At the r2SCAN level, NbOsSi2 (Pbam) shows a formation energy from the elements of -0.5 eV atom⁻¹.

At the evGW0 from r2SCAN level, Mg5TeSe3S (R3m) shows an E_g^dir (evGW₀) of 3.08 eV.

According to r2SCAN, HfAl2 (Cmmm) has a ρ_calc of 7.38 g/cm³, a formation energy with respect to competing phases of 46 meV per atom, an E_coh per atom of 5.01 eV atom⁻¹ and a density of states at the Fermi energy of 0.28 per eV per atom. When HfAl2 (P63/mmc) is measured, the density is 7.532 g/cm³ (X-ray).

At the r2SCAN level, Ru4Ir6Sb11Te9 (P1) shows a volume of 23 Å³/atom.

At the PBEsol level, half-Heusler ScAuSn (F-43m) shows a compression modulus of 102 GPa.

According to r2SCAN, the BeGeP2 (100) surface (Pna21) has a specific surface energy of 1.0 J m-2.

At the r2SCAN+rVV10 level, the (001) surface of BaScSbS (P4/nmm) shows a specific surface energy of 0.3 J m-2.

At the r2SCAN level, the Ca24Sn4O31S (100) surface (P4mm) shows a specific surface energy of 0.7 J m-2.